First-principles data

Formula, Symmetry, System, Theory, Electron work function [eV]
U2O2Te (101), I4/mmm, a half-occupied layer of Te termination above O, DFT (r2SCAN), 3.40
Sc2ZrCu (110), P4/mmm, Sc2ZrCu termination above Sc2ZrCu, DFT (r2SCAN), 3.30